Q: What does transition-state theory on r2SCAN+rVV10 give for the reaction In-O + H2S → In-SH + H-O of one molecule with one In-O bond in amorphous-phase InGaZnO4 (at one 2.12 Å bond picked as typical, with the attacked In bonded to 5 O, and the leaving O to 4 In at angles of 90°, 99° and 117° to the bond) (remark: not checked against measurements; a learned potential made the glass; other bonds change too; the search is unsure in glasses with a metal; includes the molecule's move from another atom, where it may react more easily; the attacked bond doesn't fully break; no tunnelling or back reaction)?
A: The log10 of the rate constant in s⁻¹ (once the molecule is beside the bond, 400 °C) is 9.7 and the log10 of the rate constant in s⁻¹ (once the molecule is beside the bond, 900 °C) is 11.3.

Q: What does transition-state theory on r2SCAN+rVV10 give for the reaction Si-C + H2S → Si-SH + H-C of one molecule with one Si-C bond in organosilicate glass (SiCOH) with 25% of the bridging O atoms replaced by CH2 (Si32C16O48H32 supercell) (at one 1.87 Å bond picked for a low transition state, with the attacked Si bonded to 2 O and 2 C, and the leaving C to 2 H and 2 Si at angles of 109°, 110° and 111° to the bond) (remark: not checked against measurements; the glass is a bond-switching model; may be several orders of magnitude too high; no tunnelling or back reaction)?
A: The log10 of the rate constant in s⁻¹ (once the molecule is beside the bond, 25 °C) is -28.3 and the log10 of the rate per bond in s⁻¹ (in equilibrium with the gas at 1 bar, 25 °C) is -28.3.